Calculated properties

Task: estimate the transition-state theory on optB88-vdW//r2SCAN+rVV10 result for the reaction SiH(NMe2)3 → Si(NMe2)3* + H* (SiH(NMe2)3 = tris(dimethylamino)silane) on bare W(110) (1.13 nm² cell, gas at 10 Pa) (remark: r2SCAN+rVV10 missed its lab check on sticking probabilities; an upper limit; no saddle was found).
Answer: log10 of the reactive sticking probability at 250 °C 0.0

Q: What does GGA-PBEsol give for randomly placed interstitial N atoms in Ir (Fm-3m) (5.8 per 100 lattice sites)?
A: The r.m.s. atomic displacement √⟨u²⟩ relative to the lattice sites is 0.13 Å, the largest principal strain against the perfect crystal at equal volume (in any cell, uncertain by up to 2 points) is 0.2 % and the average CN (interstitial–Ir) is 4.

Task: estimate the LAK + Boltzmann transport with a constant mean free path result for Rh2 Si1 (Pnma) (r2SCAN-optimized geometry with lattice parameters b < a < c) (remark: the same calculation in r2SCAN missed its lab check).
Answer: apparent Hall density at T = 295 K based on the magnitude of the average R<sub>H</sub> 3.55 ×10²² cm⁻³ and Hall mobility per nm of mean free path at 295 K 1.24 cm²/(V s)

Task: estimate the ωB97M-V//r2SCAN+rVV10 result for the reaction Hf* + ZrCl4(g) → [1 Zr in Hf's place]* + HfCl4(g) at a top Hf atom (originally bonded to 6 O) on bare (-111) surface of monoclinic HfO<sub>2</sub> (1.31 nm^2 surface supercell) (remark: not checked against measurements).
Answer: reaction energy of the conversion -0.03 eV